Computed values

scalar-relativistic ωB97M-V gives a single gas-phase pair of neutral Pd and Re atoms (b = 0 trajectory on the lowest electronic state found, as a function of relative translational energy) (remark: not checked against measurements; lacks spin-orbit coupling, which matters here) a distance of closest approach (at 1 eV) of 1.971 Å, a distance of closest approach (at 3 eV) of 1.861 Å, a distance of closest approach (at 10 eV) of 1.663 Å, a distance of closest approach (at 30 eV) of 1.432 Å and a distance of closest approach (at 100 eV) of 1.183 Å.
scalar-relativistic ωB97M-V gives a single gas-phase pair of neutral K and Y atoms (b = 0 trajectory on the lowest electronic state found, as a function of relative translational energy) (remark: not checked against measurements) a distance of closest approach (at 1 eV) of 2.508 Å, a distance of closest approach (at 3 eV) of 2.134 Å, a distance of closest approach (at 10 eV) of 1.763 Å, a distance of closest approach (at 30 eV) of 1.431 Å, a distance of closest approach (at 100 eV) of 1.089 Å and a distance of closest approach (at 300 eV) of 0.816 Å.
scalar-relativistic Hartree-Fock gives an isolated pair of neutral C and Rh atoms (lowest electronic state found, head-on collision, by centre-of-mass energy) (remark: not checked against measurements) a distance of closest approach (at 1000 eV) of 0.4058 Å and a distance of closest approach (at 3000 eV) of 0.2619 Å.
scalar-relativistic LDA gives a single gas-phase pair of neutral Hg and Pb atoms (b = 0 trajectory on the lowest electronic state found, as a function of relative translational energy) (remark: not checked against measurements; lacks spin-orbit coupling, which matters here) a distance of closest approach (at 1 eV) of 2.198 Å, a distance of closest approach (at 3 eV) of 2.060 Å, a distance of closest approach (at 10 eV) of 1.842 Å, a distance of closest approach (at 30 eV) of 1.605 Å and a distance of closest approach (at 100 eV) of 1.330 Å.
scalar-relativistic Hartree-Fock predicts that an isolated pair of neutral Mn and As atoms (lowest electronic state found, head-on collision, by centre-of-mass energy) (remark: not checked against measurements) has a distance of closest approach (at 1 eV) of 2.114 Å, a distance of closest approach (at 3 eV) of 1.910 Å, a distance of closest approach (at 10 eV) of 1.613 Å, a distance of closest approach (at 30 eV) of 1.311 Å, a distance of closest approach (at 100 eV) of 1.025 Å and a distance of closest approach (at 300 eV) of 0.785 Å.
scalar-relativistic r²SCAN gives an isolated pair of neutral Cr and As atoms (lowest electronic state found, head-on collision, by centre-of-mass energy) (remark: not checked against measurements) a distance of closest approach (at 1 eV) of 1.762 Å, a distance of closest approach (at 3 eV) of 1.669 Å, a distance of closest approach (at 10 eV) of 1.494 Å, a distance of closest approach (at 30 eV) of 1.274 Å, a distance of closest approach (at 100 eV) of 1.012 Å and a distance of closest approach (at 300 eV) of 0.776 Å.
scalar-relativistic PBE0 predicts that a single gas-phase pair of neutral Y and Cs atoms (b = 0 trajectory on the lowest electronic state found, as a function of relative translational energy) (remark: not checked against measurements) has a distance of closest approach (at 1000 eV) of 0.707 Å and a distance of closest approach (at 3000 eV) of 0.502 Å.
scalar-relativistic PBE0 predicts that a single gas-phase pair of neutral Zn and I atoms (b = 0 trajectory on the lowest electronic state found, as a function of relative translational energy) (remark: not checked against measurements) has a distance of closest approach (at 1000 eV) of 0.644 Å and a distance of closest approach (at 3000 eV) of 0.4603 Å.
scalar-relativistic ωB97M-V predicts that a single gas-phase pair of neutral Fe and Sr atoms (b = 0 trajectory on the lowest electronic state found, as a function of relative translational energy) (remark: not checked against measurements) has a distance of closest approach (at 1000 eV) of 0.583 Å and a distance of closest approach (at 3000 eV) of 0.4034 Å.
scalar-relativistic Hartree-Fock predicts that a single gas-phase pair of neutral Sr and Pb atoms (b = 0 trajectory on the lowest electronic state found, as a function of relative translational energy) (remark: not checked against measurements) has a distance of closest approach (at 300 eV) of 0.992 Å, a distance of closest approach (at 1000 eV) of 0.735 Å and a distance of closest approach (at 3000 eV) of 0.532 Å.
scalar-relativistic LDA predicts that a single gas-phase pair of neutral B and Nb atoms (b = 0 trajectory on the lowest electronic state found, as a function of relative translational energy) (remark: not checked against measurements) has a distance of closest approach (at 1000 eV) of 0.3768 Å and a distance of closest approach (at 3000 eV) of 0.2329 Å.
scalar-relativistic CCSD(T) gives a single gas-phase pair of neutral Na and Os atoms (b = 0 trajectory on the lowest electronic state found, as a function of relative translational energy) (remark: not checked against measurements) a distance of closest approach (at 300 eV) of 0.752 Å and a distance of closest approach (at 1000 eV) of 0.533 Å.
scalar-relativistic MP2 gives a single gas-phase pair of neutral Ca and Tl atoms (b = 0 trajectory on the lowest electronic state found, as a function of relative translational energy) (remark: not checked against measurements) a distance of closest approach (at 300 eV) of 0.885 Å, a distance of closest approach (at 1000 eV) of 0.643 Å and a distance of closest approach (at 3000 eV) of 0.4522 Å.
scalar-relativistic MP2 predicts that an isolated pair of neutral S and Tl atoms (lowest electronic state found, head-on collision, by centre-of-mass energy) (remark: not checked against measurements; lacks spin-orbit coupling, which matters here) has a distance of closest approach (at 1 eV) of 1.813 Å, a distance of closest approach (at 3 eV) of 1.734 Å, a distance of closest approach (at 10 eV) of 1.575 Å, a distance of closest approach (at 30 eV) of 1.361 Å and a distance of closest approach (at 100 eV) of 1.086 Å.
scalar-relativistic ωB97M-V gives a single gas-phase pair of neutral P and Ag atoms (b = 0 trajectory on the lowest electronic state found, as a function of relative translational energy) (remark: not checked against measurements) a distance of closest approach (at 1000 eV) of 0.546 Å and a distance of closest approach (at 3000 eV) of 0.3722 Å.
scalar-relativistic CCSD(T) gives a single gas-phase pair of neutral Na and In atoms (b = 0 trajectory on the lowest electronic state found, as a function of relative translational energy) (remark: not checked against measurements) a distance of closest approach (at 1 eV) of 2.192 Å, a distance of closest approach (at 3 eV) of 1.923 Å, a distance of closest approach (at 10 eV) of 1.560 Å, a distance of closest approach (at 30 eV) of 1.268 Å, a distance of closest approach (at 100 eV) of 0.994 Å and a distance of closest approach (at 300 eV) of 0.742 Å.